Computed values

DFT (PBEsol) gives Te incorporated on the Sb sublattice (TeSb) (site 2 of 8) in monoclinic Al3Ga5Sb8 (Cm, monoclinic) (1/24 substitution) (remark: doubtful) a substitutional energy of 0.19 eV.
optB88-vdW gives Hf substituting for Ta in Ta2Nb3Ru5 (P2/m) (1 in 6) (remark: doubtful: it includes the strain energy of another functional's geometry) a substitutional energy of -0.46 eV.
MACE-MPA-0 (machine-learned potential) predicts that Sn incorporated on the Ga sublattice (SnGa) (next to 1 Ga and 3 Te) in a sheet of Ga2STe (1/18 substitution) has a substitutional energy of 0.59 eV.
DFT (PBEsol) predicts that P incorporated on the Si sublattice (PSi) (site 8 of 10) in orthorhombic GeSi10Sn (Pmm2, orthorhombic) (1/20 substitution) has a substitutional energy of 0.04 eV.
DFT (PBEsol) predicts that a substitutional Sc atom (ScTi) (site 1 of 2) in monoclinic Ti (C2/m, monoclinic) (1/36 substitution) has a substitutional energy of 0.34 eV.
PBEsol+D3(BJ) predicts that P incorporated on the S sublattice (PS) (next to 1 Cu and 3 In) in rhombohedral CuInS2 (R3m, rhombohedral) (1/14 substitution) (remark: doubtful: it includes the strain energy of another functional's geometry) has a substitutional energy of 0.78 eV.
DFT (PBEsol) predicts that S substituting for N (next to 3 Ca, 2 Hf and 1 Zr) in Ca3HfZr2N6 (C2/m) (1 in 18) has a substitutional energy of 0.23 eV.
r2SCAN+rVV10 predicts that Ga incorporated on the Cd sublattice (GaCd) in tetragonal CdSnTe4Zn2 (I-4, tetragonal) (1/4 substitution) (remark: doubtful: it includes the strain energy of another functional's geometry) has a substitutional energy of 0.99 eV.